Formula & System & Theory & Remark & Initial-state O 1s binding-energy shift (relative to its element's mean in the defect-free film) [eV] \\
\hline
amorphous InGaZnO4 (cooled at 270 K/ps) & O atom (neighbours Zn at 1.89 Å (which has 4 O), Zn at 1.90 Å (4 O), Zn at 1.99 Å (4 O), Zn at 2.10 Å (5 O)), defect-free, quenched sample 6 & DFT (r2SCAN) & not checked against measurements; a learned potential made the glass & -0.14 \\